Computed values

HSE06 predicts that Ba1 F4 Pb1 (space group R3̄m) has a heat of formation of -3.2 eV per atom.
r2SCAN predicts that K2HgO2 (space group I4/mmm) has a heat of formation of -1.2 eV per atom.
r²SCAN+rVV10 gives I1 O2 Ta1 (space group Cm) a heat of formation of -2.3 eV per atom.
r²SCAN+rVV10 gives Cu1 Li1 S3 Zr1 (space group P2₁/m) a heat of formation of -1.4 eV per atom.
r2SCAN predicts that RbLi2P (space group Pmmn) has a heat of formation of -0.6 eV per atom.
r²SCAN+rVV10 gives Br4 Sn1 Te1 Tl4 (space group R3m) a heat of formation of -0.8 eV per atom.
rev-vdW-DF2 predicts that Br2 I2 Pt1 (space group I4/mmm) has a heat of formation of 0.0 eV per atom.
r2SCAN gives Ac3AlN (space group Pm-3m) a heat of formation of -0.7 eV per atom.
r2SCAN predicts that Mg1 Ni2 Si2 (space group I4/mmm) has a heat of formation of -0.4 eV per atom.
r2SCAN gives Na6SnAs (space group P-6m2) a heat of formation of -0.3 eV per atom.
r2SCAN predicts that Ni3 P10 Si7 (space group P1) (no spin) has a heat of formation of -0.3 eV per atom.
r2SCAN predicts that Al1 Pd2 (space group Pnma) has a heat of formation of -0.8 eV per atom.
r2SCAN predicts that Mo1 S4 Ta1 (space group Pmm2) has a heat of formation of -1.1 eV per atom.
r2SCAN predicts that Li5 Pt1 (space group P6/mmm) has a heat of formation of -0.3 eV per atom.
HSE06 predicts that Ga1 Mg2 O6 Sb1 (space group R3) has a heat of formation of -2.1 eV per atom.
r2SCAN predicts that CsAuO (space group I4/mmm) has a heat of formation of -0.9 eV per atom.
r2SCAN gives F6 K1 Li1 Zr1 (space group F4̄3m) a heat of formation of -3.6 eV per atom.
r2SCAN predicts that Tc₂CH (space group P6₃/mmc) has a heat of formation of 0.0 eV per atom.
r²SCAN+rVV10 gives Zr3Pd4As4 (space group P-43m) a heat of formation of -0.8 eV per atom.
r²SCAN+rVV10 gives Ge3 Sn2 Y3 (space group Cmcm) a heat of formation of -0.8 eV per atom.
r2SCAN predicts that Er1 O6 Sc3 (space group I2₁2₁2₁) (no spin) has a heat of formation of -3.9 eV per atom.
r2SCAN predicts that Cs1 O6 Y1 Zr2 (space group Cm) has a heat of formation of -3.4 eV per atom.
r²SCAN+rVV10 gives B2 O9 Si3 (space group C2) a heat of formation of -2.9 eV per atom.
HSE06 predicts that HgSb2O6 (space group P-31m) has a heat of formation of -1.1 eV per atom.